Computed values

## cubic Ta2TcMn [Fm-3m, #225]
r2SCAN results
resistivity at 300 K of a square wire 8 nm wide in r2SCAN: 24.9 μΩ cm

## Ti3Mo2Zn [P-3m1]
r2SCAN results
resistivity at 300 K of a square wire 8 nm wide in r2SCAN: 58.7 μΩ cm

## tetragonal Zr2CdZnAl4 [P4/mmm, #123]
r2SCAN results
resistivity at 300 K of a square wire 8 nm wide in r2SCAN: 24.4 μΩ cm

## tetragonal Rh2IrZnAl2 [P4/mmm, #123]
r2SCAN results
resistivity at 300 K of a square wire 8 nm wide in r2SCAN: 18.6 μΩ cm

## rhombohedral Li2Be3Si [R-3m, #166]
r2SCAN results
resistivity at 300 K of a square wire 8 nm wide in r2SCAN: 25.2 μΩ cm

## tetragonal ScAsTe [P4/nmm, #129]
r2SCAN results
resistivity at 300 K of a square wire 8 nm wide in r2SCAN: 51.8 μΩ cm

## orthorhombic VSiB [Cmcm, #63]
r2SCAN results
resistivity at 300 K of a square wire 8 nm wide in r2SCAN: 25.3 μΩ cm

## LiCuSb [F-43m]
r2SCAN results
resistivity at 300 K of a square wire 8 nm wide in r2SCAN: 19.5 μΩ cm

## tetragonal NiPdZn2 [I4/mmm, #139]
r2SCAN results
resistivity at 300 K of a square wire 8 nm wide in r2SCAN: 11.1 μΩ cm

## C14 ZrAl2 [P63/mmc]
r2SCAN results
resistivity at 300 K of a square wire 8 nm wide in r2SCAN: 56.4 μΩ cm

## tetragonal ZrCuGa2 [P4/mmm, #123]
r2SCAN results
resistivity at 300 K of a square wire 8 nm wide in r2SCAN: 27.6 μΩ cm

## CrB-type TaB
r2SCAN results
resistivity at 300 K of a square wire 8 nm wide in r2SCAN: 22.7 μΩ cm